In1 Ni6 Sb1 (space group #25) by DFT (r2SCAN) -> Im ε_inter at ħω = 3 eV 7.9, Im ε_inter at ħω = 5 eV 8.1
Pd12InGa3 (space group P4/mmm) by DFT (r2SCAN) -> Im ε_inter at ħω = 3 eV 12, Im ε_inter at ħω = 5 eV 5.6
Ge2 P1 Pd6 (space group #189) by DFT (r2SCAN) -> Im ε_inter at ħω = 3 eV 11, Im ε_inter at ħω = 5 eV 8.7
La1 Ni1 Sb1 (space group #194) by DFT (r2SCAN) -> Im ε_inter at ħω = 0.5 eV 3.8, Im ε_inter at ħω = 0.75 eV 30, Im ε_inter at ħω = 1 eV 21, Im ε_inter at ħω = 1.25 eV 20, Im ε_inter at ħω = 1.5 eV 17, Im ε_inter at ħω = 2 eV 14
PdIn3 (space group Pnma) by DFT (r2SCAN) -> Im ε_inter at ħω = 0.5 eV 83, Im ε_inter at ħω = 0.75 eV 72, Im ε_inter at ħω = 1 eV 59, Im ε_inter at ħω = 1.25 eV 52, Im ε_inter at ħω = 1.5 eV 42, Im ε_inter at ħω = 2 eV 27
Ga9 Lu3 Pd2 (space group #71) by DFT (r2SCAN) -> Im ε_inter at ħω = 0.5 eV 63, Im ε_inter at ħω = 0.75 eV 44, Im ε_inter at ħω = 1 eV 34, Im ε_inter at ħω = 1.25 eV 34, Im ε_inter at ħω = 1.5 eV 35, Im ε_inter at ħω = 2 eV 35
SrPb3 (space group Pm-3m) by DFT (r2SCAN) -> Im ε_inter at ħω = 0.5 eV 136, Im ε_inter at ħω = 0.75 eV 123, Im ε_inter at ħω = 1 eV 102, Im ε_inter at ħω = 1.25 eV 51, Im ε_inter at ħω = 1.5 eV 37, Im ε_inter at ħω = 2 eV 14
Al2 B1 Ca1 Ru2 (space group #123) by DFT (r2SCAN) -> Im ε_inter at ħω = 3 eV 9.7, Im ε_inter at ħω = 5 eV 8.0
ScPd6Cu5 (space group Cmmm) by DFT (r2SCAN) -> Im ε_inter at ħω = 0.5 eV 27, Im ε_inter at ħω = 0.75 eV 38, Im ε_inter at ħω = 1 eV 33, Im ε_inter at ħω = 1.25 eV 36, Im ε_inter at ħω = 1.5 eV 33, Im ε_inter at ħω = 2 eV 22
In1 Ni2 Te1 (space group #57) by DFT (r2SCAN) -> Im ε_inter at ħω = 0.5 eV 72, Im ε_inter at ħω = 0.75 eV 45, Im ε_inter at ħω = 1 eV 30, Im ε_inter at ħω = 1.25 eV 26, Im ε_inter at ħω = 1.5 eV 20, Im ε_inter at ħω = 2 eV 17
TiRuPtGa (space group I-4m2) by DFT (r2SCAN) -> Im ε_inter at ħω = 0.5 eV 2.3, Im ε_inter at ħω = 0.75 eV 4.5, Im ε_inter at ħω = 1 eV 9.9, Im ε_inter at ħω = 1.25 eV 15, Im ε_inter at ħω = 1.5 eV 16, Im ε_inter at ħω = 2 eV 24
Co2 Pd1 (space group #139) by DFT (r2SCAN) -> Im ε_inter at ħω = 0.5 eV 65, Im ε_inter at ħω = 0.75 eV 55, Im ε_inter at ħω = 1 eV 37, Im ε_inter at ħω = 1.25 eV 31, Im ε_inter at ħω = 1.5 eV 29, Im ε_inter at ħω = 2 eV 21
Cu2 La1 Zn10 (space group #69) by DFT (r2SCAN) -> Im ε_inter at ħω = 0.5 eV 114, Im ε_inter at ħω = 0.75 eV 66, Im ε_inter at ħω = 1 eV 41, Im ε_inter at ħω = 1.25 eV 34, Im ε_inter at ħω = 1.5 eV 31, Im ε_inter at ħω = 2 eV 31
Al2 Cu1 Pt4 Y1 (space group #166) by DFT (r2SCAN) -> Im ε_inter at ħω = 0.5 eV 60, Im ε_inter at ħω = 0.75 eV 44, Im ε_inter at ħω = 1 eV 42, Im ε_inter at ħω = 1.25 eV 29, Im ε_inter at ħω = 1.5 eV 28, Im ε_inter at ħω = 2 eV 20
Ag2 Br9 Cs3 Pb1 (space group #164) by r²SCAN+rVV10 -> Im ε_inter at ħω = 0.5 eV 12, Im ε_inter at ħω = 0.75 eV 7.0, Im ε_inter at ħω = 1 eV 4.5, Im ε_inter at ħω = 1.25 eV 2.9, Im ε_inter at ħω = 1.5 eV 1.9, Im ε_inter at ħω = 2 eV 1.0
Ba1 Fe2 O6 Sr1 (space group #123) by r²SCAN+U -> Im ε_inter at ħω = 0.5 eV 5.3, Im ε_inter at ħω = 0.75 eV 6.4, Im ε_inter at ħω = 1 eV 8.2, Im ε_inter at ħω = 1.25 eV 5.7, Im ε_inter at ħω = 1.5 eV 4.0, Im ε_inter at ħω = 2 eV 5.0
Heusler ScNi₂Sn (space group #225) by DFT (r2SCAN) -> Im ε_inter at ħω = 0.5 eV 41, Im ε_inter at ħω = 0.75 eV 27, Im ε_inter at ħω = 1 eV 20, Im ε_inter at ħω = 1.25 eV 22, Im ε_inter at ħω = 1.5 eV 20, Im ε_inter at ħω = 2 eV 16
Mn1 Te2 Ti6 (space group #189) by DFT (r2SCAN) -> Im ε_inter at ħω = 0.5 eV 53, Im ε_inter at ħω = 0.75 eV 50, Im ε_inter at ħω = 1 eV 39, Im ε_inter at ħω = 1.25 eV 39, Im ε_inter at ħω = 1.5 eV 31, Im ε_inter at ħω = 2 eV 21
Bi1 In1 Zr6 (space group #38) by DFT (r2SCAN) -> Im ε_inter at ħω = 3 eV 15, Im ε_inter at ħω = 5 eV 9.6
Al5 Rh6 Sc1 (space group #65) by DFT (r2SCAN) -> Im ε_inter at ħω = 3 eV 12, Im ε_inter at ħω = 5 eV 8.5
Ag5 Au1 Ga2 (space group #71) by DFT (r2SCAN) -> Im ε_inter at ħω = 0.5 eV 62, Im ε_inter at ħω = 0.75 eV 39, Im ε_inter at ħω = 1 eV 29, Im ε_inter at ħω = 1.25 eV 24, Im ε_inter at ħω = 1.5 eV 19, Im ε_inter at ħω = 2 eV 15
Co1 Si1 Ta1 (space group #11) by DFT (r2SCAN) -> Im ε_inter at ħω = 3 eV 17, Im ε_inter at ħω = 5 eV 10
CaIrIn2Ga2 (space group Pmma) by DFT (r2SCAN) -> Im ε_inter at ħω = 0.5 eV 24, Im ε_inter at ħω = 0.75 eV 16, Im ε_inter at ħω = 1 eV 16, Im ε_inter at ħω = 1.25 eV 17, Im ε_inter at ħω = 1.5 eV 18, Im ε_inter at ħω = 2 eV 30
Ga16 Ir3 La4 (space group #123) by DFT (r2SCAN) -> Im ε_inter at ħω = 3 eV 18, Im ε_inter at ħω = 5 eV 11